| Crystal | Symmetry | Method | Net moment [μB per atom] |
|---|---|---|---|
| Tl₅S₂I | P4/mbm | r²SCAN+rVV10 | 0.0 |
| PtAu₂Al₆ | Immm | r2SCAN meta-GGA | 0.0 |
| RbHgGeF₆ | P1̄ | HSE06 hybrid DFT | 0.0 |
| Ba4Ti3SnO12 | P63mc | r²SCAN+rVV10 | 0.0 |
| V₂O₅ | P4̄m2 | r2SCAN meta-GGA | 0.0 |
| BaMg₂SnBi | P4/nmm | r²SCAN+rVV10 | 0.0 |
| vacancy-ordered double perovskite Cs₂SnBr₆ | - | r²SCAN+rVV10 | 0.0 |
| CaBeAl₂Si | I4mm | r2SCAN meta-GGA | 0.0 |
| KAu₄In₆ | P6̄m2 | r2SCAN meta-GGA | 0.0 |
| CsAuCl₃ | P4/mbm | rev-vdW-DF2 | 0.0 |
| LiCa₂Pt₂ | Immm | DFT (PBEsol) | 0.0 |
| Nb₄SiTe₄ | Pbam | r2SCAN meta-GGA | 0.0 |